NbWS4 (P2/m, no. 10)
functional: vdW-DF2
remark: doubtful: the cell and its end members may not have kept one structure
NbS2–WS2 mixing energy (P-3m1 endmembers as reference): 1.715 meV/atom